Calculated properties

[r2SCAN+U+rVV10] Ag₂CdMnBr₆ (R3): formation enthalpy = -0.82 eV/atom
[r²SCAN] La2Y3Pd2 (C2/m): formation enthalpy = -0.52 eV/atom
[r²SCAN] RbNpF5 (C2/c): formation enthalpy = -3.70 eV/atom
[r²SCAN] HfCo₄Sn₆ (I4̄2m): formation enthalpy = 0.02 eV/atom
[r2SCAN+rVV10] Rb4Mg3Br10 (I4/mmm): formation enthalpy = -1.85 eV/atom
[r2SCAN+rVV10] BaUTe₆ (P2₁/c): formation enthalpy = -0.94 eV/atom
[r²SCAN] Li8ThSe6 (R-3): formation enthalpy = -1.55 eV/atom
[r2SCAN+rVV10] SbAsTe₃ (Pnma): formation enthalpy = -0.04 eV/atom
[r²SCAN] ScCu₂Zn₂Ga₂ (C2/m): formation enthalpy = -0.25 eV/atom
[r²SCAN] LaCo2Al (R-3m): formation enthalpy = -0.22 eV/atom
[r2SCAN+rVV10] Rb₃TlAu₆Se₅ (P31m): formation enthalpy = -0.54 eV/atom
[r²SCAN] TbTmSi2O7 (C2): formation enthalpy = -3.53 eV/atom
[r²SCAN] La₆Co₂Bi (Immm): formation enthalpy = -0.23 eV/atom
[r2SCAN+rVV10] Pu₂Br₅ (P2₁/m): formation enthalpy = -1.94 eV/atom
[r²SCAN] LaY (Pmmn): formation enthalpy = 0.01 eV/atom
[r²SCAN] Cs₂LaCu₃F₁₂ (R3̄m): formation enthalpy = -2.69 eV/atom
[r2SCAN+rVV10] Sn₃O₂F₂ (Pnma): formation enthalpy = -1.80 eV/atom
[r²SCAN] La₄CuAg (P4/mmm): formation enthalpy = -0.13 eV/atom
[r2SCAN+U] CsK₂WF₆ (P2₁/c): formation enthalpy = -2.86 eV/atom
[r²SCAN] Ti₃Ni₁₂Ga (P6̄m2): formation enthalpy = -0.41 eV/atom
[r²SCAN] Cs₃BaPb₂F₉ (P3̄m1): formation enthalpy = -2.98 eV/atom
[r²SCAN] HfNi₆Ga (P4/mmm): formation enthalpy = -0.39 eV/atom
[r²SCAN] Sc₄GaSnN₂ (P6̄m2): formation enthalpy = -1.37 eV/atom
[r²SCAN] K2YbBe2F8 (R-3m): formation enthalpy = -3.52 eV/atom
[r²SCAN] LaPd4Sb (Cmmm): formation enthalpy = -0.79 eV/atom
[r²SCAN] Zr3Pt3Sb4 (I-43d): formation enthalpy = -0.91 eV/atom
[r²SCAN] ScHfIrCu (F4̄3m): formation enthalpy = -0.68 eV/atom
[r²SCAN] La5Sn3Cl (P63/mcm): formation enthalpy = -1.23 eV/atom
[r²SCAN] V₅W₄Mn (P4/mmm): formation enthalpy = -0.09 eV/atom
[r²SCAN] La₄IrSi (P2₁/m): formation enthalpy = -0.59 eV/atom
[r²SCAN] TiAu₂Zn (Fm3̄m): formation enthalpy = -0.38 eV/atom
[r²SCAN] RaFe₂P₂ (I4/mmm): formation enthalpy = -0.74 eV/atom